First-principles data

zinc metaborate in R-3 by r2SCAN → net magnetic moment 0.00 μB per atom
GeNBr in Pca21 by r2SCAN → net magnetic moment 0.00 μB per atom